First-principles data

Compound	Space group	Method	Volume [Å³/atom]
CaAl2P2Te	#160	DFT (r2SCAN)	24
FeAuSi2	#4	DFT (r2SCAN)	14
LiMn7Se8	#225	DFT (r2SCAN)	20
ordered TiGe0.5Si1.5	#20	DFT (r2SCAN)	14